An In atom (bonded to 6 O; 3.36 Å from the defect) at an O vacancy holding two H (charge 0; as two H on metals; the missing O was bonded to 3 In and 1 Ga; nearest metals Ga at 1.7 Å, In at 2.1 Å, In at 2.3 Å, In at 2.6 Å and Zn at 3.4 Å) in amorphous InGaZnO₄ was studied in r²SCAN (remark: such values missed their lab check, which had only other elements; a learned potential made the glass), where its C_Q(¹¹⁵In) equals 244 MHz and its EFG asymmetry parameter η equals 0.84. An In atom (bonded to 5 O at 2.05 to 2.20 Å) in amorphous In-Ga-Zn-O (In:Ga:Zn = 1:1:2) (sample 5, generated by quenching, no defect introduced) was studied in HSE06 on r²SCAN geometries (remark: such values missed their lab check, which had only other elements; a learned potential made the glass), where its C_Q(¹¹⁵In) equals 411 MHz. An In atom (bonded to 5 O at 2.10 to 2.24 Å) in a-InGaO (In:Ga = 1:1) (sample 4, generated by quenching, no defect introduced) was studied in r²SCAN (remark: such values missed their lab check, which had only other elements; a learned potential made the glass), where its C_Q(¹¹⁵In) equals 239 MHz and its EFG asymmetry parameter η equals 0.65. An In atom (bonded to 5 O; 2.78 Å from the defect) at interstitial H (charge +1; as a hydroxyl; nearest metals In at 2.5 Å, In at 2.6 Å, In at 2.7 Å, In at 2.8 Å and In at 3.0 Å) in amorphous In₂O₃ was studied in r²SCAN (remark: such values missed their lab check, which had only other elements; a learned potential made the glass; the sign means little, as η is near 1), where its C_Q(¹¹⁵In) equals 194 MHz and its EFG asymmetry parameter η equals 0.99. An In atom (bonded to 4 O and 1 H; to 5 O without the defect; 2.02 Å from the defect) at an O vacancy holding one H (charge +1; as H on metal; the missing O was bonded to 3 In and 1 Zn; nearest metals Zn at 1.8 Å, In at 2.1 Å, In at 2.5 Å, In at 2.6 Å and Zn at 3.6 Å) in amorphous In-Ga-Zn-O (In:Ga:Zn = 3:1:2) was studied in r²SCAN (remark: such values missed their lab check, which had only other elements; a learned potential made the glass), where its C_Q(¹¹⁵In) equals 141 MHz and its EFG asymmetry parameter η equals 0.68. Within r²SCAN, an In atom (bonded to 6 O at 2.00 to 2.46 Å) in a-InGaO (In:Ga = 2:1) (sample 2, generated by quenching, no defect introduced) (remark: such values missed their lab check, which had only other elements; a learned potential made the glass) is found to have a C_Q(¹¹⁵In) of -303 MHz and an EFG asymmetry parameter η of 0.78. Within r²SCAN, an In atom (bonded to 6 O at 2.12 to 2.41 Å) in amorphous In-Ga-Zn-O (In:Ga:Zn = 5:1:3) (sample 3, generated by quenching, no defect introduced) (remark: such values missed their lab check, which had only other elements; a learned potential made the glass) is found to have a C_Q(¹¹⁵In) of 156 MHz and an EFG asymmetry parameter η of 0.79. An In atom (bonded to 5 O at 2.05 to 2.23 Å) in a-InZnO (In:Zn = 2:1) (sample 2, generated by quenching, no defect introduced) was studied in LAK on r²SCAN geometries (remark: such values missed their lab check, which had only other elements; a learned potential made the glass; the sign means little, as η is near 1), where its C_Q(¹¹⁵In) equals -137 MHz.